According to DFT (PBEsol), SnNiLaSi [Cmcm, #63] has a formation energy from the elements of -0.8 eV atom⁻¹.
At the DFT (PBEsol) level, Cu6YLaCa [P6/mmm, #191] shows a formation energy from the elements of -0.1 eV atom⁻¹.
According to DFT (PBEsol), Bi2CoSr3O9 [P-3m1, #164] has a formation energy from the elements of -1.8 eV atom⁻¹.
At the HSE06 hybrid DFT level, W4MgCaO10 [Amm2, #38] shows a formation energy from the elements of -1.9 eV atom⁻¹.
At the DFT-LDA level, Al6Co5 [Immm, #71] (remark: doubtful: it includes the strain energy of another functional's geometry) shows a formation energy from the elements of -0.6 eV atom⁻¹.
At the r2SCAN meta-GGA level, ScTaZr6 [P-6m2] shows a formation energy from the elements of 0.1 eV atom⁻¹.
According to DFT (PBEsol), InRuNbSc [P4mm, #99] has a formation energy from the elements of -0.4 eV atom⁻¹.
At the DFT (PBEsol) level, Ga4Pd3CoSr2 [P-4m2, #115] shows a formation energy from the elements of -0.6 eV atom⁻¹.